DFT results

At the DFT-r2SCAN level, a suspended 1.08 nm diameter [2-1-10]-oriented nanowire of hexagonal NbSi₂ (niobium disilicide) (P6₂22, no. 180) (30 atoms per repeat, as Nb10Si20) shows a fraction of bulk bonds broken in the ideal cut (bond cutoff 3.14 Å) of 23 % and a ratio of undercoordinated to total atoms Nuc/N_tot for the ideal bulk truncation of 73 %.

At the DFT-r2SCAN level, a suspended 0.63 nm diameter [0001]-oriented nanowire of trigonal intermetallic Pd₂Al₃ (P-3m1, no. 164) (10 atoms per repeat, as Al6Pd4) shows a fraction of bulk bonds broken in the ideal cut (bond cutoff 3.08 Å) of 43 % and a ratio of undercoordinated to total atoms Nuc/N_tot for the ideal bulk truncation of 100 %.